Calculated properties

SrMg2Sb2 (P-3m1) by PBE0@PBE -> calculated smallest direct gap 2.752 eV
ordered Hf₀.₇₅Ti₀.₂₅O₂ (P-4m2) by AM05 -> calculated smallest direct gap 2.283 eV
double perovskite Cs₂NaBiI₆, -0.75% biaxial strain in the (111) plane by HSE06@PBE -> calculated smallest direct gap 3.232 eV
TiGeC2 (P63mc) by PBE0 -> calculated smallest direct gap 2.943 eV